Calculated properties

Crystal; System; Method; Remark; Result
W at the Σ7 (21-30)[0001] symmetric tilt grain boundary in hcp Ru; one solute atom per 0.61 nm²; r2SCAN; "only its sign was checked against measurements; the host has moments that may be an artifact"; "Rice-Wang change in the work of separation per solute atom (negative if embrittling) (solute at its most stable site on either fracture surface) 0.04 eV; change in the work of separation per area (solute at its most stable site on either fracture surface) 0.01 J/m²"
Zr dopant at the fcc-Cu Σ17[001](410) STGB; one solute per 0.79 nm² of boundary area; PBEsol; only its sign in r2SCAN was checked against measurements; Rice-Wang change in the work of separation per solute atom (negative if embrittling) (solute at its most stable site on either fracture surface) 1.30 eV
Zn impurity at the Σ9 (221)[1-10] symmetric tilt grain boundary in body-centered cubic Mo; one solute per 0.89 nm² of boundary area; RPBE; only its sign in r2SCAN was checked against measurements; Rice-Wang change in the work of separation per solute atom (negative if embrittling) (solute at its most stable site on either fracture surface) -0.79 eV
C11b WSi2 with Ti substituted on W sites at the (114)[1-10] symmetric tilt grain boundary; one solute per 0.82 nm² of boundary area; r2SCAN; not checked against measurements; "Rice-Wang change in the work of separation per solute atom (negative if embrittling) (solute at its most stable site on either fracture surface) -0.30 eV; change in the work of separation per area (solute at its most stable site on either fracture surface) -0.06 J/m²; free-surface segregation energy from a substitutional site in bulk WSi2 (negative if bound) (solute at its most stable site on either fracture surface) -1.07 eV"
Si-for-Ni substitution at the Σ9 (221)[1-10] STGB of CsCl-type NiAl; one solute per 0.74 nm² of boundary area; r2SCAN; "not checked against measurements; the cut leaves faces that lie above the crystal's plain ones"; "Rice-Wang change in the work of separation per solute atom (negative if embrittling) (solute at its most stable site on either fracture surface) -1.16 eV; change in the work of separation per area (solute at its most stable site on either fracture surface) -0.25 J/m²; free-surface segregation energy from a substitutional site in bulk NiAl (negative if bound) (solute at its most stable site on either fracture surface) -2.92 eV"
sigma-5 (210)[001] symmetric tilt grain boundary in fcc Ir with Ti impurity; one solute per 0.83 nm² of boundary area; PBEsol; "only its sign in r2SCAN was checked against measurements; the fracture surfaces are metastable"; Rice-Wang change in the work of separation per solute atom (negative if embrittling) (solute at its most stable site on either fracture surface) -0.16 eV
interstitial H at the coincidence interface of Al-terminated θ-CuAl2(001) with Ti(0001); A = 1.08 nm² per solute, coincidence lattice of 3:15 surface meshes, azimuthal rotation 15°, Ti strained by 0.1% and -3.6%; PBEsol; "the same calculation in r2SCAN missed its lab check; an idealized interface, with no sites tried inside the Ti; the partner has distorted; the interface was relaxed in a higher electronic state; the conductor would break within itself first"; Rice-Wang change in the work of separation per solute atom (negative if embrittling) (solute on the Ti fracture surface) -0.34 eV
Mg at the coincidence interface between Cu(111) and bcc Ta(110); A = 0.78 nm² per solute, coincidence lattice of 14:10 surface meshes, azimuthal rotation 10.2°, Ta strained by 3.1% and -2.7%; RPBE; "the same calculation in r2SCAN missed its lab check; an idealized interface, with no sites tried inside the Ta; the conductor would break within itself first"; Rice-Wang change in the work of separation per solute atom (negative if embrittling) (solute on the Cu fracture surface) -0.13 eV
B20-structured CoSi(001) / TiN(111) (N-terminated) coincidence interface containing interstitial F; area per solute 1.15 nm², supercell with 6:15 surface cells, rotation angle 0°, in-plane strains in TiN of 1.5% and -2.4%; r2SCAN; "this method missed its lab check; an idealized interface, with no sites tried inside the TiN; may not be fully relaxed; the host has moments that may be an artifact; the interface was relaxed in a higher electronic state"; "Rice-Wang change in the work of separation per solute atom (negative if embrittling) (solute on the TiN fracture surface) -3.30 eV; change in the work of separation per area (solute on the TiN fracture surface) -0.46 J/m²"
Cu at the coincidence interface of Ru(0001) with N-terminated wurtzite AlN(000-1); one solute atom per 0.76 nm², matched at 4:3 surface cells, rotated by 30°, AlN strained by 0.5% and 0.5%; r2SCAN; "this method missed its lab check; an idealized interface, with no sites tried inside the AlN"; "Rice-Wang change in the work of separation per solute atom (negative if embrittling) (solute on the Ru fracture surface) -0.30 eV; change in the work of separation per area (solute on the Ru fracture surface) -0.06 J/m²"
Al-site Si at the [1-10] symmetric tilt Σ3 (111) grain boundary in CsCl-type IrAl; one solute per 0.62 nm² of boundary area; r2SCAN; "not checked against measurements; the fracture surfaces are metastable"; "Rice-Wang change in the work of separation per solute atom (negative if embrittling) (solute at its most stable site on either fracture surface) -0.65 eV; change in the work of separation per area (solute at its most stable site on either fracture surface) -0.17 J/m²; free-surface segregation energy from a substitutional site in bulk IrAl (negative if bound) (solute at its most stable site on either fracture surface) -1.71 eV"
C segregant at the coincidence interface between Cu(111) and β-Si3N4(0001); area per solute 0.50 nm², supercell with 9:1 surface cells, rotation angle 0°, in-plane strains in Si3N4 of -0.3% and -0.3%; RPBE; "the same calculation in r2SCAN missed its lab check; an idealized interface, with no sites tried inside the Si3N4; the conductor would break within itself first; the fracture surfaces are metastable"; Rice-Wang change in the work of separation per solute atom (negative if embrittling) (solute on the Cu fracture surface) 0.59 eV